At the r²SCAN level, the largely disordered Zr3Rh/a-Al2O3 interface, interfacial oxygen 7 nm⁻² (remark: a learned potential made the glass) shows a vacuum work function of the separated metal slab of 3.840 eV. According to r²SCAN, the zirconium/a-ZrO2 interface (remark: a learned potential made the glass) has a vacuum work function of the separated metal slab of 3.427 eV and a work of separation W_sep without relaxation of 4.237 J m⁻². According to r²SCAN, Tl3Pd on amorphous Al2O3 (remark: a learned potential made the glass) has a vacuum work function of the separated metal slab of 3.545 eV and a work of separation W_sep without relaxation of 0.322 J m⁻². According to r²SCAN, the Mo3Pt/a-ZrO2 interface (remark: a learned potential made the glass) has a vacuum work function of the separated metal slab of 4.167 eV and a work of separation W_sep without relaxation of 2.714 J m⁻².